DFT results

| crystal | symmetry | system | method | result |
|---|---|---|---|---|
| Al7BN8 | Cm, #8 | molybdenum at an interstitial site (Mo_i), an ordered alloy | DFT-r2SCAN | Bader charge of the Mo atom (defect charge +5) 2.04 e; Bader charge of the Mo atom (defect charge +3) 1.50 e; Bader charge of the Mo atom (defect charge +2) 1.60 e; Bader charge of the Mo atom (defect charge +1) 1.31 e; Bader charge of the Mo atom (defect charge 0) 0.99 e; Bader charge of the Mo atom (defect charge -1) 1.10 e |
| tetragonal germanium dioxide | - | molybdenum at an interstitial site (Mo_i) | DFT-r2SCAN | Bader charge of the Mo atom (defect charge +6) 2.81 e; Bader charge of the Mo atom (defect charge +5) 2.54 e; Bader charge of the Mo atom (defect charge +3) 2.10 e; Bader charge of the Mo atom (defect charge +2) 1.79 e |